DFT results

| crystal | space group | system | method | remark | result |
|---|---|---|---|---|---|
| one Li atom on free-standing monolayer 1H-MoS2 with one Mo vacancy | - | where it lands | r2SCAN+rVV10 | - | electrons lost by Li according to Bader charge analysis 0.89 e; Hirshfeld magnetic moment of Li 0.00 μB; N↑ − N↓ 1 μB; nearest-neighbor Li–S distance 2.27 Å |
| Li single atom + V_Se(top) in free-standing GaSe monolayer | - | where it lands from above | r2SCAN+rVV10 | - | electrons lost by Li according to Bader charge analysis 0.91 e; Hirshfeld magnetic moment of Li 0.02 μB; N↑ − N↓ 1 μB; nearest-neighbor Li–Se distance 2.46 Å |
| one Li atom on suspended single-layer 1H-MoTe$_{2}$ containing one Mo vacancy | - | where it lands | r2SCAN+rVV10 | - | electrons lost by Li according to Bader charge analysis 0.89 e; Hirshfeld magnetic moment of Li 0.02 μB; N↑ − N↓ 5 μB; nearest-neighbor Li–Te distance 2.67 Å |
| CSi | P6$_{3}$mc | Li occupying an interstitial site at a (5,3)-type triple Shockley fault lying in the (0001) plane, 4H polytype, Zhdanov numbers counted towards the Si face, charge +1 | r2SCAN (VASP) | - | q$_{Bader}$(Li) at the lowest-energy site in or beside the fault 0.8 e; d$_{min}$(Li–C) at the lowest-energy site in or beside the fault 1.887 Å; QTAIM charge of Li at a site remote from the fault 0.8 e; minimum Li–C distance far from the fault plane 1.889 Å |
| OZn | P6$_{3}$mc | Li on an interstitial site at the growth-type I1 stacking fault on (0001), charge +1 | r2SCAN meta-GGA | - | Q$_{Bader}$(Li), lowest-energy fault site 0.87 e; nearest-neighbour distance of Li at the lowest-energy site in the fault 1.87 Å; QTAIM charge of Li at a site remote from the fault 0.88 e; nearest-neighbor distance of Li far from the fault 1.916 Å |
| Li interstitial in a-SiO$_{2}$ | - | charge +1, mean over cells | r2SCAN meta-GGA | a learned potential made the glass | Q$_{Bader}$(Li) at the saddle point of the migration path 0.93 e; total spin magnetic moment at the top of the migration barrier 0 μB; nearest-neighbor distance of Li at the transition state of migration 1.98 Å; strain energy of the glass at the transition state of migration 0.60 eV |
| Cu | Fm-3m | cleavage through a sheet of Li on Cu sites in the (111) plane, 4.52 Li per nm² or 1 per 4 primitive cells of the plane, neutral cell, cut between atomic planes 2.06 Å apart, with Li in the crystal before cleaving | r2SCAN meta-GGA | - | QTAIM atomic charge q(Li) 0.84 e; shortest Li-Cu interatomic distance 2.527 Å; out-of-plane expansion at the sheet 0.02 Å |
| one Li atom on unsupported monolayer h-BN with a four-atom pore (one B and its three neighbours missing) | - | where it lands | r2SCAN+rVV10 | - | electrons lost by Li according to Bader charge analysis 0.89 e; Hirshfeld magnetic moment of Li 0.07 μB; N↑ − N↓ 1 μB; nearest-neighbor Li–B distance 2.25 Å |
| one Li atom on free-standing nanoporous graphene with a pore made by removing one carbon hexagon, its 6 rim atoms replaced by N | - | where it lands | r2SCAN+rVV10 | - | electrons lost by Li according to Bader charge analysis 0.94 e; Hirshfeld magnetic moment of Li 0.00 μB; N↑ − N↓ 0 μB; nearest-neighbor Li–N distance 2.13 Å |
| Li interstitial in a-MgSiO$_{3}$ | - | charge +1, mean over cells | r2SCAN meta-GGA | a learned potential made the glass | Q$_{Bader}$(Li) at the initial minimum of the migration path 0.92 e; total magnetisation at the starting point of the migration path 0 μB; nearest-neighbour distance of Li in the initial state of migration 1.88 Å; host strain energy at the start of the migration path 0.35 eV |
| one extra Li atom in porous carbon-doped silicon oxide (SiCOH) with two methyl groups for each three Si | - | charge +1, mean over cells | r2SCAN meta-GGA | the glass is a bond-switching model | Q$_{Bader}$(Li) at the saddle point of the migration path 0.92 e; total spin magnetic moment at the top of the migration barrier 0 μB; nearest-neighbor distance of Li at the transition state of migration 1.90 Å; strain energy of the glass at the transition state of migration 0.73 eV |
| Si | Fd-3m | cleavage through a sheet of interstitial Li in the (111) plane, 1.95 Li per nm² or 1 per 4 primitive cells of the plane, neutral cell, cut between atomic planes 2.36 Å apart, with Li on the relaxed surface after cleaving | r2SCAN meta-GGA | - | QTAIM atomic charge q(Li) 0.89 e; shortest Li-Si interatomic distance 2.574 Å; height of lithium relative to the outermost substrate atom 1.70 Å; μ(Li) 0.00 μB |